Computed values

Compound  System  Theory  Remark  Segregation energy ΔE_seg from a bulk Mo substitutional site (negative if bound) [eV]
As at the Σ11 (332)[1-10] symmetric tilt grain boundary in bcc Mo  substituting on the most open Mo site, one solute atom per 0.93 nm²  r2SCAN meta-GGA  this method missed its lab check  -0.52